r2SCAN predicts that a single vacancy (Va_Si) in Si (total magnetization (μB): 1 for q = +1, 0 for q = 0) (remark: the spin is unsure; a lower electronic state was found; the carrier changes its orbital on the way; other motions may carry the capture; may be wrong, to judge by measurements; from an extrapolated curve; such barriers missed their lab check, and real ones can be far lower) has an electron capture barrier from Marcus theory (initial charge state +1) of 0.16 eV.